Computed values

With r2SCAN meta-GGA, we obtain for monoclinic Ba4SbS2 (space group P21/m) a lattice parameter a of 4.730 angstrom, a unit cell dimension b of 15.31 angstrom and a cell length c of 7.855 angstrom.
Calculations on the Cu_Si defect in tetragonal Ni6SiSb (space group P4/mmm) (sublattice concentration 1/4) with r2SCAN meta-GGA yield a DOS near EF (about ±0.4 eV) of 0.738 states/eV per atom.
With rVV10, we obtain for the V_S[0] defect (site 1 of 4) in monoclinic ordered W0.4Mo0.6S0.8Se1.2 (space group Cm) (supercell of 30 atoms) a calculated max. energy gap near EF of 0.416 eV and a calculated E_LUMO − E_HOMO of 0.416 eV.
With LC-ωPBE, we obtain for the Pb_Sn defect in orthorhombic Ag2FeSnSe4 (space group Pmn21) (sublattice concentration 1/4) a calculated max. energy gap near EF of 5.543 eV, a calculated E_LUMO − E_HOMO of 5.543 eV, a total spin magnetic moment of the cell of 0.000 μ_B and a maximum local spin moment of 3.568 μ_B.